compound  system  method  remark  result
HfO$_2$ in space group Pca2₁ (No. 29)  in-plane lattice fixed to the polar phase's (011) plane at +2% biaxial strain, most stable orientation of this phase  r2SCAN  not checked against measurements  shortest axis of the pseudocubic unit cell 5.037 Å; median of the three pseudocubic lattice parameters 5.080 Å; largest of the three pseudocubic cell lengths 5.352 Å
α-cristobalite SiO2(101) with 4.9 single silanols per nm²  etch step (*O)2TiF2 + H2O(g) → (*O)TiF2(OH) + *OH (H2O breaking the Ti-O back bond; once the site has reacted with 1 HF; Ti in place of the reacting Si atom; the site also has a dative bond to *OH), 1.63 nm² cell  r2SCAN+rVV10  -  ZPE correction to the activation energy from the adsorbed state -0.04 eV; ΔE$_{ZPE}$ of the transition state vs. separated reactants 0.07 eV; zero-point vibrational energy (ZPVE) correction to the pre-reaction adsorption energy 0.11 eV; zero-point energy difference, product minus isolated reactants 0.07 eV
Al(C2H5)3Cl adsorbed on Al-terminated RuAl(100)  -  rev-vdW-DF2  this method missed its lab check; a pose with a barely broken bond is lower; some starts fell apart, so it may be short-lived  formation energy ΔE$_f$ with respect to solid aluminum and gaseous CH$_4$, HCl and H$_2$ 1.12 eV
Ge–O bond scission in GeCl$_3$-OGeH$_3$, a molecular model of GeO$_2$, via acidic hydrolysis with H$_3$O⁺ in water  extra explicit waters: 3, etchant: 1 M, mechanism: associative  ωB97M-V/SMD//B3LYP-D4  this method missed its lab check  ΔG$_{RC}$ relative to isolated reactants (T = 25 °C) 39.2 kJ/mol; ΔG‡(TS1) vs. separated reactants (Ge–O formation, 25 °C) 60.3 kJ/mol; Gibbs free energy of the first intermediate (adduct) relative to the separated reactants at 25 °C 59.1 kJ/mol; Gibbs energy ΔG of the 2nd intermediate (addition complex) relative to the infinitely separated reactants at 25 °C 65.1 kJ/mol; Int3 adduct free energy vs. free reactants (25 °C) 49.9 kJ/mol; ΔG(isolated reactants → Ge–O cleavage TS4) at 25 °C 66.8 kJ/mol
atomic C adsorbed on Si-terminated RhSi(011) (MnP structure type, axes b < a < c)  lateral cell area: 1.58 nm²  RPBE//rev-vdW-DF2  not checked against measurements; the surface itself rearranges; at best metastable in rev-vdW-DF2  average formation energy per adsorbate at a coverage of 10.7 nm⁻², relative to gas-phase CH$_4$ and H$_2$ 3.31 eV
the reaction Rh(acac)2* + O* → Rh(acac)* + CH3C(O)2CHC(CH3)O* on Rh(111)  acac: acetylacetonate  optB88-vdW//rev-vdW-DF2  the same calculation in rev-vdW-DF2 missed its lab check; close to its periodic image, so may depend on the cell's size; DFT didn't follow the whole path  E$_a$ relative to separately adsorbed reactants 2.20 eV
Fe grown pseudomorphically on Rh(100)  2 ML thick  r2SCAN+rVV10  -  electronic work function (EWF) 4.33 eV; shortest distance between the first layer and substrate Rh atoms 2.59 Å; Bader charge q per atom, first atomic layer 0.27 e; top-layer spin magnetic moment per atom (Hirshfeld, absolute value) 3.22 μ_B; d-band center of the top layer relative to the Fermi level -1.67 eV
free-standing puckered GeSe ML with O at one Se site  -  r2SCAN+rVV10  one charge is never the lowest in HSE06 (negative U); such values missed their lab check  (0/−) charge transition level above the VBM 1.78 eV; (0/−) charge transition level below the CBM -0.17 eV; (0/-1) transition level referenced to vacuum -3.21 eV